Simulation summary

YRhIn [P-62m] / DFT-r2SCAN / interband contribution to ε2 at 0.5 eV 102 / interband contribution to ε2 at 0.75 eV 63 / interband contribution to ε2 at 1 eV 33 / interband contribution to ε2 at 1.25 eV 26 / interband contribution to ε2 at 1.5 eV 18 / interband contribution to ε2 at 2 eV 14
Ba3In2GeSi [Imm2] / DFT-r2SCAN / interband contribution to ε2 at 3 eV 12 / interband contribution to ε2 at 5 eV 5.4
CuNi3Sc4 [P4/mmm] / DFT-r2SCAN / interband contribution to ε2 at 0.5 eV 48 / interband contribution to ε2 at 0.75 eV 26 / interband contribution to ε2 at 1 eV 17 / interband contribution to ε2 at 1.25 eV 9.1 / interband contribution to ε2 at 1.5 eV 6.2 / interband contribution to ε2 at 2 eV 5.6
Ni5BaGe3 [Cmcm] / DFT-r2SCAN / interband contribution to ε2 at 0.5 eV 75 / interband contribution to ε2 at 0.75 eV 48 / interband contribution to ε2 at 1 eV 38 / interband contribution to ε2 at 1.25 eV 32 / interband contribution to ε2 at 1.5 eV 25 / interband contribution to ε2 at 2 eV 16
Sn4Au3CuBa2 [P-4m2] / DFT-r2SCAN / interband contribution to ε2 at 0.5 eV 49 / interband contribution to ε2 at 0.75 eV 23 / interband contribution to ε2 at 1 eV 18 / interband contribution to ε2 at 1.25 eV 21 / interband contribution to ε2 at 1.5 eV 19 / interband contribution to ε2 at 2 eV 11
Bi3Sn [Pmm2] / r2SCAN+rVV10 / interband contribution to ε2 at 3 eV 5.8 / interband contribution to ε2 at 5 eV 2.5
Sr4P3 [I-43d] / r2SCAN+rVV10 / interband contribution to ε2 at 3 eV 9.8 / interband contribution to ε2 at 5 eV 7.5
Sn3AsSCl [P21/m] / r2SCAN+rVV10 / interband contribution to ε2 at 3 eV 14 / interband contribution to ε2 at 5 eV 8.2
Ti6CON [P4_2nm] / DFT-r2SCAN / interband contribution to ε2 at 3 eV 14 / interband contribution to ε2 at 5 eV 8.4
Fe2YSi2B [P4/mmm] / DFT-r2SCAN / interband contribution to ε2 at 0.5 eV 30 / interband contribution to ε2 at 0.75 eV 28 / interband contribution to ε2 at 1 eV 24 / interband contribution to ε2 at 1.25 eV 25 / interband contribution to ε2 at 1.5 eV 22 / interband contribution to ε2 at 2 eV 16
Ni4HfSc2Si4 [Immm] / DFT-r2SCAN / interband contribution to ε2 at 3 eV 14 / interband contribution to ε2 at 5 eV 10
ZnNi4Sc5 [P4/mmm] / DFT-r2SCAN / interband contribution to ε2 at 0.5 eV 29 / interband contribution to ε2 at 0.75 eV 22 / interband contribution to ε2 at 1 eV 14 / interband contribution to ε2 at 1.25 eV 9.1 / interband contribution to ε2 at 1.5 eV 6.6 / interband contribution to ε2 at 2 eV 6.7
La2AgAu4Si3 [P-4m2] / DFT-r2SCAN / interband contribution to ε2 at 3 eV 12 / interband contribution to ε2 at 5 eV 7.1
Pd3NiGe2 [Ibam] / DFT-r2SCAN / interband contribution to ε2 at 3 eV 14 / interband contribution to ε2 at 5 eV 7.2
Al3Mg [P6_3/mmc] / DFT-r2SCAN / interband contribution to ε2 at 0.5 eV 170 / interband contribution to ε2 at 0.75 eV 105 / interband contribution to ε2 at 1 eV 103 / interband contribution to ε2 at 1.25 eV 74 / interband contribution to ε2 at 1.5 eV 59 / interband contribution to ε2 at 2 eV 22
Mo2V3Nb [P4/mmm] / DFT-r2SCAN / interband contribution to ε2 at 3 eV 22 / interband contribution to ε2 at 5 eV 15